First-principles data

Na2AlSnP3O12 (010) surface in Cc / r²SCAN / ionization energy 5.3 eV
YAM (yttrium aluminium monoclinic), (20-1) surface / r²SCAN / ionization energy 5.4 eV
Ga2GeSe (110) surface in I-42d / r²SCAN / ionization energy 5.1 eV
tetragonal strontium bismuth tantalum oxide (105) surface / r²SCAN / ionization energy 6.5 eV
Bi2Tl3Rb3 (011) surface in Cmcm / r²SCAN / ionization energy 3.4 eV
hexagonal FeInO3 in P63/mmc, (10-10) surface / r2SCAN+U / ionization energy 5.8 eV
bromine(III) fluoride (110) surface in Cmc21 / r2SCAN+rVV10 / ionization energy 7.8 eV
BeSiAsP (010) surface in Cc / r2SCAN+rVV10 / ionization energy 5.6 eV
double perovskite strontium nickel tungstate (100) surface in I4/m / r2SCAN+U / ionization energy 6.0 eV
MgHg2Se3 in Imm2, (010) surface / r2SCAN+rVV10 / ionization energy 6.0 eV
PbLiP3O9 (01-1) surface in P-1 / r2SCAN+rVV10 / ionization energy 6.7 eV
SnHgAg2Te2Se2 (100) surface in C2 / r2SCAN+rVV10 / ionization energy 5.1 eV
LiVO3 in R-3, (0001) surface / r²SCAN / ionization energy 6.6 eV
magnesium germanium diarsenide (110) surface in I-42d / r²SCAN / ionization energy 5.4 eV
Pd3Tl2Se4 (001) surface in Fmmm / r²SCAN / ionization energy 4.8 eV
K2GeAs2 (010) surface in Ibam / r2SCAN+rVV10 / ionization energy 3.0 eV
ZnInPS in R3m, (11-20) surface / r²SCAN / ionization energy 5.6 eV
dicalcium lead tetraoxide (111) surface in Pbam / r2SCAN+rVV10 / ionization energy 5.4 eV
TiLa2O5 (210) surface in Pnma / r²SCAN / ionization energy 6.1 eV
ZrBiO4 (01-1) surface in P-1 / r2SCAN+rVV10 / ionization energy 6.1 eV
LiTbS2 in R-3m, (0001) surface / r²SCAN (remark: 4f levels left out) / ionization energy 5.0 eV
TaSr3As3O (001) surface in Pnma / r²SCAN / ionization energy 4.0 eV
NaCu3O2 in Ibam, (010) surface / r2SCAN+U / ionization energy 5.0 eV
stannite ZnCu2SiTe4 (001) surface / r²SCAN / ionization energy 4.7 eV